Crystal	Space group	System	Functional	Remark	Result	expt.
PtO5Se	I-4, no. 82	-	r²SCAN+rVV10	the magnetic order is undecided	net magnetization 0.00 μB/atom	-
Y6TiF22	P-1	-	DFT-HSE06	-	calculated bandgap energy 6.09 eV	-
NiAs-type RhBi	P63/mmc	-	linear response in PBEsol, with spin-orbit coupling	-	λep including spin-orbit effects 0.90	-
MoIr2O7	P-1, no. 2	-	r²SCAN+rVV10	-	maximum local magnetic moment 0.21 Bohr magnetons; magnetisation μ0M 0.09 T; magnitude of the spin polarization at the Fermi level 28 %; E(lowest non-FM order) − E(FM) 13 meV per magnetic atom	-
Ni2Pd2Cu	I4/mmm	-	DFT-r2SCAN	-	modulus of rigidity 63 GPa; tensile modulus 170 GPa	-
Pd2Au2MoTe5	P4/mmm	-	r²SCAN+rVV10	-	density ρ 9.76 g/cc; decomposition energy (negative if stable) 291 meV atom⁻¹; crystal binding energy relative to isolated atoms 3.48 eV/atom; DOS(EF) 0.61 per eV per atom	-
Bi2Se3 (dibismuth triselenide)	Fd-3m, no. 227	-	DFT-HSE06	-	calculated bandgap energy 1.15 eV	Bi2Se3 (phase not stated): band gap = 0.3 eV (bulk, approximate)
Co3P4	C2/m, no. 12	-	r²SCAN+rVV10	-	density ρ 5.95 g/cc; crystal binding energy relative to isolated atoms 4.62 eV/atom; DOS(EF) 0.324 per eV per atom	-
Co13Cu5O24	C2, no. 5	-	r²SCAN+U	-	modulus of rigidity 88 GPa; tensile modulus 231 GPa	-
1T-hafnium(IV) telluride	P-3m1, no. 164	-	r²SCAN+rVV10	-	formation energy -0.98 eV/atom	-
Nb4P3	I-43d	-	DFT-r2SCAN	-	formation energy -0.91 eV/atom	-
Sc2SbSe	Pmmn	(001) surface	DFT-r2SCAN	-	surface energy γ 0.75 J/m2	-
SnSc2Te5	P-1, no. 2	-	r²SCAN+rVV10	-	net magnetization 0.00 μB/atom	-
TiSrO	Ibam, no. 72	-	DFT-r2SCAN	-	maximum local magnetic moment 0.72 Bohr magnetons; magnetisation μ0M 0.00 T; magnitude of the spin polarization at the Fermi level 0.00 %	-
Mn4SrRb2P4	Amm2, no. 38	-	r²SCAN+rVV10	-	volume per atom 22.6 Å³/atom	-
Ga4Co2Mn	R-3m, no. 166	-	DFT-r2SCAN	-	modulus of rigidity 69 GPa; tensile modulus 179 GPa	-
Ga2Ge3Bi5	R-3m, no. 166	-	r²SCAN+rVV10	-	formation energy 0.09 eV/atom	-
Zr2Y2O2N2I3F	Pmmn, no. 59	-	diffusion Monte Carlo on cohesion (with LDA's fixed nodes)	-	cohesive energy E_coh from diffusion quantum Monte Carlo 5.99 eV/atom	-
Al2PrLaO6	Pmma, no. 51	-	DFT-r2SCAN	4f moments left out	net magnetization 0.00 μB/atom	-
Mn2TeCl2	P63/mmc	-	r²SCAN+rVV10	-	formation energy -1.15 eV/atom	-
Zn3AlCrN4	P21/c	-	r²SCAN+rVV10	-	volume per atom 10.6 Å³/atom	-
FeNbC	P4/nmm, no. 129	double counting: fixed, bands: pbesol, kelvin: 600	PBEsol+DMFT at 600 K with a fixed double counting	-	magnetic-ion share of the DMFT DOS at the gap edge where that share is smaller (0 if gapless or if a wide band sets the gap) 0.00 %	-
double perovskite RuCrSr2O6	Fm-3m, no. 225	-	DFT-r2SCAN	-	density ρ 6.01 g/cc; crystal binding energy relative to isolated atoms 5.45 eV/atom	-
Cr2O3 (chromium sesquioxide)	P321, no. 150	-	r²SCAN+U	-	net magnetization 0.00 μB/atom	-
BaAl2O6Te	P-1, no. 2	-	DFT-r2SCAN	-	density ρ 4.20 g/cc; decomposition energy (negative if stable) 108 meV atom⁻¹; crystal binding energy relative to isolated atoms 5.45 eV/atom	-
Al3O4(OH)	Cc	-	DFT-r2SCAN	-	density ρ 3.68 g/cc; decomposition energy (negative if stable) 180 meV atom⁻¹; crystal binding energy relative to isolated atoms 5.80 eV/atom	-
TiZnSn6	Fm-3m	-	DFT-r2SCAN	-	density ρ 7.20 g/cc; decomposition energy (negative if stable) 313 meV atom⁻¹; crystal binding energy relative to isolated atoms 3.01 eV/atom; DOS(EF) 0.48 per eV per atom	-
B2 iron rhodium	Pm-3m, no. 221	(211) surface	DFT-r2SCAN	-	surface energy γ 2.34 J/m2	-
NiAu2ZrO4	Pm	-	r²SCAN+U	-	formation energy -1.75 eV/atom	-
Zr4O	Cmce, no. 64	-	DFT-r2SCAN	-	volume per atom 19.2 Å³/atom	-
Sc2NiSe5	P-6m2, no. 187	-	r²SCAN+rVV10	-	volume per atom 22.3 Å³/atom	-
MgB	Cmcm, no. 63	-	DFT-r2SCAN	-	formation energy 0.00 eV/atom	-